Calculated properties

gas-phase dissociative electron attachment e⁻ + AsMe2(NHtBu) → AsMe(NHtBu) + CH3⁻
functional: r²SCAN-D4//ωB97X-D3(BJ)
remark: not checked against measurements
thermodynamic threshold (T = 0 K): 2.48 eV

glassy As2Se3, reaction As-As + HF → As-F + H-As of one molecule with one As-As bond, at one 2.52 Å bond picked as typical, with the attacked As bonded to 2 Se and 1 As, and the leaving As to 2 Se and 1 As at angles of 93° and 106° to the bond
functional: PBE0-D3(BJ) on r²SCAN+rVV10 geometries
remark: the same calculation in r2SCAN+rVV10 missed its lab check on reaction energies; a learned potential made the glass
reaction energy ΔE referenced to the isolated molecule and the bare glass, negative if favorable: 0.72 eV

layered hexagonal (held flat) AlN with Mg on 25% of the cation sites and Ge on 25% of the cation sites, stress-free, one quasi-random Al24Mg12Ge12N48 cell
functional: r²SCAN+rVV10
remark: not checked against measurements
E − Ewz: 265.2 meV per formula unit

zinc-blende Si0.5Ge0.5, Ta_{Si}, an ordered alloy, charge -1, spin 1, about Td symmetry, nucleus: Si with 4 Ge at 2.39 to 2.40 Å, 7.87 Å from the atom with the most spin, mean of 12 alike
functional: DD-PBE0 on HSE06 geometries
remark: the isotropic part lacks core polarization
²⁹Si Fermi contact term: -1.97 MHz
axial spin-dipolar term b of the ²⁹Si A-tensor (A∥ = a_iso + 2b): 0.08 MHz

monoclinic ZrO2, Cl_{O}, on the O site with 3 Zr neighbours at a mean 2.09 Å, net spin 0 μB at charge +3 and 1 μB at charge +2, in a metastable form at charge +2
functional: DD-r²SCAN
remark: it has rearranged away from the named sites; the same atoms are lower as another defect; one charge is never the lowest (negative U); one vibration describes it poorly; from an extrapolated curve; such values missed their lab check
SHR in charge state +3, from the geometry of charge state +2: 54

InAs (space group F-43m, #216), in compression along [110], other stresses relaxed
functional: r²SCAN
E (small strain): 78 GPa

cubic Y2O3, Zr_{Y}, charge 0, spin 1/2, on the Y site with 6 O at a mean 2.28 Å, about C3 symmetry, nucleus: Zr with 6 O at 2.17 to 2.25 Å, part of the defect and with the most spin
functional: HSE
remark: hardly checked against measurements for such a metal; much of the isotropic part may be the PAW potential's error; the isotropic part is numerically unsure by about 3 MHz; the orbital term is left out, and may be large; the isotropic part lacks core polarization
⁹¹Zr isotropic hyperfine coupling constant: -58.3 MHz

oxygen interstitial defect in amorphous In-Ga-Zn oxide of metal composition In:Ga:Zn = 1:1:2, at a site where it rests at charge 0 as a peroxide ion, with O bonded to Zn at 1.97 Å, In at 2.17 Å, and O bonded to Zn at 2.06 Å, Zn at 2.06 Å, Zn at 2.41 Å, Fermi level at the conduction band minimum, against ½O2
functional: r²SCAN
remark: a learned potential made the glass; not checked against measurements, and a related check on crystals missed; one site in one model
E_f (q = 0): 0.65 eV
E_f (q = -2): -0.58 eV

gaseous Ni(CO)3(NMe3), name: tricarbonyl(trimethylamine)nickel
functional: binary-encounter-Bethe (BEB) theory on G0W0 levels//ωB97X-D3(BJ)
remark: not checked against measurements
k_ion (Maxwellian electrons, kBT = 2 eV): 8.4e-16 m³/s
k_ion (Maxwellian electrons, kBT = 3 eV): 5e-15 m³/s
k_ion (Maxwellian electrons, kBT = 5 eV): 2.9e-14 m³/s
k_ion (Maxwellian electrons, kBT = 10 eV): 1.5e-13 m³/s

CH4 adsorbed on zinc-blende ZnS(110), with one H2S for each top Zn, a third of them split into SH and H, coverage 0.82 per nm², intact
functional: r²SCAN+rVV10
slab deformation energy: 0.00 eV
ΔE_def of the adsorbate: 0.00 eV
interaction term of the adsorption energy, with adsorbate and surface in their deformed geometries: -0.18 eV
nonlocal dispersion component of E_ads: -0.11 eV
adsorption-induced change in zero-point energy: 0.03 eV
highest harmonic ν̃ of the adsorbate: 3150 cm-1

arsenic dangling bond with two Ga back-bond neighbors near the interface between Al2O3 and As-terminated GaAs(001), 0.7 Å into the GaAs from interface 1, the upper As-terminated (001) face of GaAs against Al2O3, total charge -1, reaction: As-H + H in a bond of the channel → bare As + H2
functional: r²SCAN + transition-state theory with a kT/h prefactor
remark: one path at one site in one model; the bonds that change differ from those named; the H2 is bound to the site; an end point may not be fully relaxed; more than one step, with one saddle converged; not checked against measurements
log₁₀ of the forward reaction rate (s⁻¹) including zero-point energy at 125 °C: -6.0
log₁₀ of the forward reaction rate (s⁻¹) including zero-point energy at 400 °C: 2.0

GaSb (space group F-43m), under a constant hydrostatic pressure of 4 GPa, in tension along [100], other stresses relaxed, stress and strain counted from the hydrostatic state
functional: r²SCAN
relative change in volume ΔV/V0 under 27.5% tensile strain: 10.3 %
relative change in volume ΔV/V0 under 28.7% tensile strain: 10.1 %
relative change in volume ΔV/V0 under 30% tensile strain: 9.2 %